compound	space group	case	functional	result
LaV₃O₉(010) surface	P2₁/m	terminated by O over V, from the bulk band edges	HSE06 hybrid DFT	ionization energy 8.80 eV
Nb₃SiB	P4/mbm	substitutionally disordered alloy	r2SCAN meta-GGA	mixing energy 44.4 meV/atom; interaction parameter 0.444 eV per shared site; density 7.37 g/cm³; volume above Vegard's law 0.7 %